Computed values

Q: What does r²SCAN give for ordered Ga0.5Al0.5N (Pmm2)?
A: The atomic volume is 10.9 Å3/atom.

Q: What does PBEsol give for ordered Mg0.25Cd0.25Zn0.5Te (Cm)?
A: The atomic volume is 30.7 Å3/atom.

Q: What does r2SCAN+SOC give for TiNbSiC (P6_3mc)?
A: The atomic volume is 13.3 Å3/atom.

Q: What does PBEsol give for CuZn3Te4 (P-43m) (biaxially strained by -2% in the (110) plane)?
A: The atomic volume is 26.3 Å3/atom.

Q: What does BEEF-vdW give for NbCuNi6 (Cmmm) (8 GPa)?
A: The atomic volume is 11.5 Å3/atom.

Task: estimate the HSE06 result for HfGaSb (P4/nmm).
Answer: atomic volume 21.2 Å3/atom

Task: estimate the PBEsol result for Zr4C3N (Cmmm).
Answer: atomic volume 12.5 Å3/atom

Task: estimate the PBEsol result for Ni2CuAl (P4/mmm).
Answer: atomic volume 11.1 Å3/atom